Computed values

Crystal  Case  Method  Remark  Result
a-InGaZnO₄ (cooling rate 3 K/ps)  O atom (bonded to 2 In, 1 Ga and 1 Zn; 3.64 Å from the defect) at an O vacancy holding two H (charge +2; as one H on metal and a hydroxyl; the missing O was bonded to 1 In, 1 Ga and 1 Zn; nearest metals In at 2.0 Å, Ga at 2.0 Å, Zn at 2.5 Å, Zn at 2.9 Å and Ga at 2.9 Å)  r²SCAN  such values missed their lab check; a learned potential made the glass; the sign means little, as η is near 1  ¹⁷O quadrupole coupling constant (C_Q) -2.05 MHz; EFG asymmetry parameter η 0.97
amorphous InGaZnO_x (In/Ga/Zn molar ratio 10/1/1)  O atom (bonded to 3 In at 2.03 to 2.12 Å), defect-free quenched configuration #3  HSE06 on r2SCAN geometries  such values missed their lab check; a learned potential made the glass  ¹⁷O quadrupole coupling constant (C_Q) -2.95 MHz
amorphous InGaZnO_x (In/Ga/Zn molar ratio 2/1/2)  O atom (bonded to 1 In, 1 Ga and 2 Zn at 1.97 to 2.12 Å), defect-free quenched configuration #4  LAK on r2SCAN geometries  such values missed their lab check; a learned potential made the glass  ¹⁷O quadrupole coupling constant (C_Q) 2.08 MHz
amorphous InGaZnO_x (In/Ga/Zn molar ratio 5/1/6)  O atom (bonded to 2 In and 2 Zn; 3.28 Å from the defect) at an O vacancy (charge 0; the missing O was bonded to 3 In and 1 Zn; nearest metals In at 1.5 Å, Zn at 1.8 Å, In at 2.3 Å, In at 2.9 Å and Zn at 3.3 Å)  r²SCAN  such values missed their lab check; a learned potential made the glass  ¹⁷O quadrupole coupling constant (C_Q) -2.30 MHz; EFG asymmetry parameter η 0.67
amorphous InGaZnO_x (In/Ga/Zn molar ratio 1/3/2)  O atom (bonded to 2 Ga and 1 Zn; 2.60 Å from the defect) at an O vacancy holding two H (charge 0; as two H on metals; the missing O was bonded to 1 In, 1 Ga and 2 Zn; nearest metals Zn at 1.7 Å, Ga at 1.9 Å, Zn at 2.3 Å, In at 2.4 Å and Zn at 3.5 Å)  LAK on r2SCAN geometries  such values missed their lab check; a learned potential made the glass  ¹⁷O quadrupole coupling constant (C_Q) 4.63 MHz
amorphous InGaZnO_x (In/Ga/Zn molar ratio 1/2/1)  O atom (bonded to 1 Ga and 2 Zn; 3.21 Å from the defect) at an O vacancy holding two H (charge +2; as one H on metal and a hydroxyl; the missing O was bonded to 1 In, 2 Ga and 1 Zn; nearest metals Zn at 1.8 Å, In at 2.0 Å, Ga at 2.4 Å, Ga at 2.8 Å and Ga at 3.2 Å)  r²SCAN  such values missed their lab check; a learned potential made the glass; includes a lasting rearrangement of the glass  ¹⁷O quadrupole coupling constant (C_Q) 4.95 MHz; EFG asymmetry parameter η 0.50
amorphous-phase Ga₂O₃  O atom (bonded to 3 Ga at 1.84 to 1.96 Å), defect-free quenched configuration #4  HSE06 on r2SCAN geometries  such values missed their lab check; a learned potential made the glass  ¹⁷O quadrupole coupling constant (C_Q) 5.90 MHz
amorphous InGaZnO_x (In/Ga/Zn molar ratio 2/3/1)  O atom (bonded to 1 In, 1 Ga and 1 Zn at 1.80 to 2.32 Å), defect-free quenched configuration #1  HSE06 on r2SCAN geometries  such values missed their lab check; a learned potential made the glass  ¹⁷O quadrupole coupling constant (C_Q) -4.92 MHz